Simulation summary

RPBE run on PbMg2O4 [P4122], compare: structure finished: RPBE equilibrium volume = 13.09 Å³ per atom, ΔEf (RPBE) = -1.737 eV atom⁻¹